Simulation summary

ZrLi2Cs2Se4 (space group C222, orthorhombic) by SevenNet-0+D3(BJ) (machine-learned potential) → lowest optical phonon at the zone centre (negative if imaginary) 34.31 cm⁻¹